DFT (PBE) gives cubic perovskite PbSnO3 in Pm-3m a lattice constant a of 4.115 Å, a theoretical density of 8.912 g/cc and an average nearest-neighbour interatomic distance of 2.228 Å. In experiments on PbSnO3 (phase not stated), the density is 8.1 g/cm³.

DFT (PBE) predicts that NiAgCu<sub>2</sub>In<sub>2</sub> in P-6m2 (under 4.5 GPa pressure) has a lattice constant a of 4.475 Å, a cell parameter along the c axis of 5.410 Å, a theoretical density of 9.261 g/cc, an average nearest-neighbour interatomic distance of 2.583 Å, a distance from copper to the closest atom in its first coordination shell of 2.582 Å and a maximum first-shell bond length around copper of 2.945 Å.